the gas-phase reaction WO2I2 + NH3 → WO2I(NH2) + HI was studied in transition-state theory on ωB97M-V//PBE0-D3(BJ) (remark: not checked against measurements; the barrier from the reactants' complex may be much higher), where its log10 of the rate per molecule in s⁻¹ under 100 Pa of the co-reactant (200 °C) equals -5.5, its log10 of the rate per molecule in s⁻¹ under 100 Pa of the co-reactant (300 °C) equals -4.1 and its log10 of the rate per molecule in s⁻¹ under 100 Pa of the co-reactant (400 °C) equals -3.1.
An F atom (bonded to Al of the surface; one of 2 alike) of reacted ClF3 (split into Cl (on Al and Ru), F (on Al and Ru) and 2 × F (on Al)) on clean RuAl(110) surface (adsorbed at an areal density of 1.00/nm²) was studied in r2SCAN+rVV10 (remark: other products may be lower), where its bond length F-Al (to the surface) equals 1.75 Å and its height above the adsorbate-free surface's top heavy atom equals 1.5 Å.
Within RPBE on rescaled rev-vdW-DF2 geometries, Ta in place of one Si atom in the top plane of the Si-terminated IrSi(011) surface (axes b < a < c) (remark: the same calculation in rev-vdW-DF2 missed its lab check on pure metals; reference state: a whole plane shifted sideways, so it may depend on the slab's size) is found to have a segregation energy (from the like site 4.5 Å deep, negative if this site is favored) of 0.48 eV.
An O atom (neighbours Ga at 1.85 Å (which has 4 O), Zn at 1.93 Å (4 O), Zn at 1.96 Å (4 O); 2.81 Å from the defect) at interstitial H (charge -1; as H on metal; nearest metals Ga at 1.6 Å, Ga at 2.3 Å, Zn at 2.6 Å, Zn at 3.1 Å and Zn at 3.3 Å) in amorphous 1:3:6 indium-gallium-zinc oxide was studied in LAK on r2SCAN geometries (remark: such values missed their lab check; a learned potential made the glass; usually not the lowest form at this charge), where its quadrupole coupling C_Q of ¹⁷O equals 2.71 MHz and its field-gradient asymmetry η equals 0.21.
The reaction Ga-O + HF → Ga-F + H-O of one molecule with one Ga-O bond in InGaZnO4 in the amorphous state (at one 1.9 Å bond picked as typical, with the attacked Ga bonded to 5 O, and the leaving O to 1 Ga and 3 In at angles of 95°, 97° and 134° to the bond, in the product) was studied in r2SCAN+rVV10 (remark: a learned potential made the glass; other bonds change too; the molecule falls apart with no barrier; the attacked bond doesn't fully break), where its distance from the attacked Ga to the leaving O equals 2.01 Å, its distance from the attacked Ga to the molecule's F equals 2.07 Å, its distance from the molecule's F to the transferred H equals 3.41 Å and its distance from the leaving O to the transferred H equals 1.02 Å.
Within r2SCAN+rVV10, rutile TiO2 with 2 Al for Ti and 1 O vacancy in 16 formula units (lowest arrangement found, (110) film at -1% biaxial strain, space group Fmm2, the ideal rutile cell's axes a ≤ b) (remark: not checked against measurements; the rutile cell can't hold a distortion that may lower it; functionals disagree on how polar it is; for one orientation of the dopants; the cell is polar, so this may be a frozen ferroelectric's response; undoped rutile TiO2 comes out much too soft; includes local shifts around the defects) is found to have an ionic polarization from formal charges of 4.9 μC/cm².
Within DD-RSH-CAM, a sodium atom occupying a germanium lattice site in tetragonal germanium dioxide is found to have a distance from the Na atom to its nearest neighbour, O (charge -1) of 2.07 Å, a displacement of the Na atom from the lattice site (charge -1) of 0.00 Å, a distance from the Na atom to its nearest neighbour, O (charge -2) of 2.06 Å, a displacement of the Na atom from the lattice site (charge -2) of 0.04 Å, a distance from the Na atom to its nearest neighbour, O (charge -3) of 2.08 Å and a displacement of the Na atom from the lattice site (charge -3) of 0.00 Å.
Within r2SCAN+rVV10, Hf(OEt)4 adsorbed on β-Si3N4(0001) with 6.0 F and 6.0 NH per nm² (coverage 0.67 per nm², intact) is found to have a deformation energy of the surface of 0.06 eV, a deformation energy of the adsorbate of 0.26 eV, an interaction energy of the deformed adsorbate and surface of -1.40 eV and a nonlocal dispersion term of the adsorption energy of -0.64 eV.
outward diffusion of H at the Al/Sc-terminated Al3Sc(111) surface (1.1 H atoms/nm², from its most stable site up to 2.15 Å deep to that on the surface) was studied in r2SCAN+rVV10 on rescaled rev-vdW-DF2 geometries (remark: not checked against measurements), where its overall barrier (without zero-point energy) equals 0.03 eV.
A carbon atom occupying a zirconium lattice site in monoclinic zirconia (P21/c) (uncharged defect, carbon relaxed away from the ideal site, effectively an interstitial with an adjacent vacancy) was studied in HSE, where its distance from C to O (the 4th nearest O among the neighbors of C and of its starting site) equals 2.57 Å, its stretching force constant between C and O (the 4th nearest O among the neighbors of C and of its starting site) equals -0.4 eV/Å², its distance from C to Zr (the nearest Zr among the neighbors of C and of its starting site) equals 2.58 Å, its stretching force constant between C and Zr (the nearest Zr among the neighbors of C and of its starting site) equals 8.1 eV/Å², its distance from C to O (the 5th nearest O among the neighbors of C and of its starting site) equals 3.10 Å and its stretching force constant between C and O (the 5th nearest O among the neighbors of C and of its starting site) equals -1.0 eV/Å².
Within HSE06 on r2SCAN geometries, an In atom (bonded to 5 O; to 6 O without the defect; 2.36 Å from the defect) at an O vacancy (charge +2; the missing O was bonded to 3 In and 1 Zn; nearest metals In at 2.4 Å, Zn at 2.5 Å, In at 2.6 Å, In at 2.6 Å and In at 3.4 Å) in amorphous In-Ga-Zn oxide (In:Ga:Zn = 2:1:1) (remark: such values missed their lab check, which had only other elements; a learned potential made the glass; the sign means little, as η is near 1) is found to have a quadrupole coupling C_Q of ¹¹⁵In of -274 MHz.
a single gas-phase pair of neutral F and Re atoms (lowest-energy electronic solution found) was studied in scalar-relativistic r2SCAN, where its highest occupied orbital energy (1.1 Å apart) equals -4.39 eV, its highest occupied orbital energy (1.2 Å apart) equals -4.25 eV, its highest occupied orbital energy (1.3 Å apart) equals -4.24 eV, its highest occupied orbital energy (1.4 Å apart) equals -4.48 eV, its highest occupied orbital energy (1.5 Å apart) equals -4.80 eV and its highest occupied orbital energy (1.6 Å apart) equals -4.87 eV.
Co on Ge's site in diamond-cubic Ge (Fd-3m) (net spin 2 μB at charge -1 and 3 μB at charge -2) was studied in HISS (remark: this level is far from its measurements; from an extrapolated curve; such barriers missed their lab check, and real ones can be far lower), where its classical capture barrier from the configuration-coordinate curves (hole capture at charge -2) equals 0.72 eV.
Within RPBE on r2SCAN geometries, a germanium atom occupying a nitrogen lattice site in dititanium nitride (P42/mnm) (remark: not checked against measurements) is found to have a solution energy (against bulk Ge and N2) of 5.29 eV.
a single gas-phase pair of neutral Au and Tl atoms (lowest state found, head-on (180° c.m. scattering), c.m. energies) was studied in scalar-relativistic PBE0 (remark: not checked against measurements; lacks spin-orbit coupling, which matters here), where its distance of closest approach (at 1 eV) equals 2.054 Å, its distance of closest approach (at 3 eV) equals 1.971 Å, its distance of closest approach (at 10 eV) equals 1.805 Å, its distance of closest approach (at 30 eV) equals 1.593 Å and its distance of closest approach (at 100 eV) equals 1.317 Å.
Within PBEsol on r2SCAN+rVV10 geometries, a proton bonded to O at the 180° domain wall on (110) in polar orthorhombic (Pca2₁) HfO2 (with the tetragonal pattern reversed and the polar layers in register, charge +1, defect at (0.25, 0.75, 0.25) of the non-polar parent's cell, 3-fold O site, one defect per 73 Å² of wall, wall moving with oxygen crossing the cation plane) (remark: not checked against measurements; depends on the cell's width; a lower path may be missing; uncorrected for its images' field, which can attract the wall) is found to have a barrier for the wall to step through the defect (easier direction) of 0.224 eV, a barrier for the wall to step through the defect (harder direction) of 0.328 eV, a highest overall climb for the wall to pass the defect (easier direction) of 0.429 eV and a highest overall climb for the wall to pass the defect (harder direction) of 0.429 eV.
CoH on Co(0001) was studied in optB88-vdW//rev-vdW-DF2 (remark: the same calculation in rev-vdW-DF2 missed its lab check; some starts fell apart, so it may be short-lived), where its formation energy (against Co(s) and H2(g)) equals 0.78 eV.
GaN, layered hexagonal, buckling suppressed by constraint, Er dopant on 50% of cation sites (zero pressure, one Ga24Er24N48 SQS) was studied in r2SCAN+rVV10 (remark: not checked against measurements), where its energy relative to the wurtzite phase equals 140.8 meV per formula unit.
the gas-phase dissociation AuMe(PMe3)⁺ → Au(PMe3) + CH3⁺ was studied in ωB97M-V//ωB97X-D3(BJ) (remark: not checked against measurements), where its dissociation energy at 0 K equals 5.30 eV.
Within r2SCAN-D4/SMD//B3LYP-D4 with 12 explicit outer waters, the reaction [Ga(HO2)(H2O)5]²⁺ ⇌ [Ga(HO2)(OH)(H2O)4]⁺ + H⁺ in aqueous solution (ligand, in any protonation state: peroxide) (remark: the same calculation in ωB97M-V/SMD missed its lab check; the method's mean absolute error on like measurements is 2.6 log units) is found to have a pKa at 25 °C of 4.4.
Within r2SCAN+rVV10, WF6 adsorbed on amorphous Si2N2O with 1.7 NH2, 3.4 OH and 3.4 NH per nm² (coverage 0.85 per nm², intact) (remark: one small patch, and a learned potential made the glass; the surface is metastable, as it has a lower form; a bond of the surface opens) is found to have a shortest bond from adsorbate W to surface O of 1.85 Å, a shortest hydrogen bond (N-H···F, from the surface's H to the acceptor) of 1.57 Å and a largest change in W-F bond length on adsorption of 0.147 Å.
substitutional As at the Si site 4.9 Å below the Ni/Si-terminated NiSi(111) surface (axis convention b < a < c) was studied in RPBE on rescaled rev-vdW-DF2 geometries (remark: the same calculation in rev-vdW-DF2 missed its lab check on pure metals), where its substitution energy (As taken from gaseous AsH3 minus 3/2 H2, Si returned to solid Si) equals 0.34 eV.
Within r²SCAN, the (-201) twin boundary in monoclinic HfO2 is found to have a shortest Hf-Hf distance of 3.16 Å, a shortest Hf-O distance of 2.01 Å and a shortest O-O distance of 2.45 Å.
Within PBE0-D3(BJ)//ωB97X-D3(BJ), the metathesis reaction RuF5 + AlH3 → RuHF4 + AlH2F in the gas phase (remark: not checked against measurements) is found to have a reaction enthalpy at 298 K of -268.5 kJ/mol.